{"formula": "PtGa3", "sg": "Pm-3n, cubic", "case": "in the unit cell of Ti3Pt", "xc": "LDA", "density of states within about 0.2 eV of the Fermi level [states/eV per atom]": 0.380}
{"formula": "Ti2CSn MAX phase", "sg": "P63/mmc", "case": "+1% uniaxial strain along [0001]", "xc": "LDA", "density of states within about 0.2 eV of the Fermi level [states/eV per atom]": 0.459, "energy relative to the unstrained cell [meV/atom]": 1.046, "uniaxial stress, positive in tension [GPa]": 2.451}
{"formula": "NbSiAs", "sg": "P4/nmm", "xc": "PBE", "density of states within about 0.2 eV of the Fermi level [states/eV per atom]": 0.209}
{"formula": "L12 YPt3", "xc": "PW91", "density of states within about 0.2 eV of the Fermi level [states/eV per atom]": 0.682, "mean Fermi velocity [10⁵ m/s]": 4.106}
{"formula": "body-centered cubic Na", "case": "-0.5% isotropic strain within the (110) plane", "xc": "PBE", "density of states within about 0.2 eV of the Fermi level [states/eV per atom]": 0.456, "mean Fermi velocity [10⁵ m/s]": 10.75, "Drude plasma energy (mean over directions) [eV]": 6.041, "resistivity times mean free path, ρλ (mean over directions) [10⁻¹⁶ Ω m²]": 13.96, "expt.": "unstrained Na (bcc, Im-3m): plasma energy 5.71 eV (optical)"}
{"formula": "Sc3AlN", "sg": "Pm-3m", "xc": "revPBE", "density of states within about 0.2 eV of the Fermi level [states/eV per atom]": 0.463}
{"formula": "TaMo", "sg": "P4/nmm", "xc": "r²SCAN", "density of states within about 0.2 eV of the Fermi level [states/eV per atom]": 0.580, "mean Fermi velocity [10⁵ m/s]": 7.288}
{"formula": "antifluorite SnMg2", "xc": "SCAN", "remark": "doubtful", "density of states within about 0.2 eV of the Fermi level [states/eV per atom]": 0.050}
{"formula": "MoAg", "sg": "Cmme, orthorhombic", "xc": "r²SCAN", "density of states within about 0.2 eV of the Fermi level [states/eV per atom]": 0.549, "mean Fermi velocity [10⁵ m/s]": 6.010}
{"formula": "ThCr2Si2-type Rh2BaAs2", "xc": "AM05+SOC", "density of states within about 0.2 eV of the Fermi level [states/eV per atom]": 0.702}
{"formula": "ordered Zr0.5Ti0.5N", "sg": "P-6m2, hexagonal", "xc": "LDA", "density of states within about 0.2 eV of the Fermi level [states/eV per atom]": 0.265, "mean Fermi velocity [10⁵ m/s]": 4.373}
{"formula": "CdCuSi", "sg": "P63/mmc", "xc": "PBEsol", "density of states within about 0.2 eV of the Fermi level [states/eV per atom]": 0.387, "Drude plasma energy (mean over directions) [eV]": 8.386, "Drude plasma energy (in the basal plane) [eV]": 7.840, "Drude plasma energy (along c) [eV]": 9.383, "resistivity times mean free path, ρλ (mean over directions) [10⁻¹⁶ Ω m²]": 7.722, "resistivity times mean free path, ρλ (in the basal plane) [10⁻¹⁶ Ω m²]": 8.734}